r²SCAN run on Hf2AlN MAX phase in P63/mmc, neutral N interstitial, 32-atom cell finished: mean density of states in a window of roughly ±0.4 eV centred on E_F = 0.339 states/eV per atom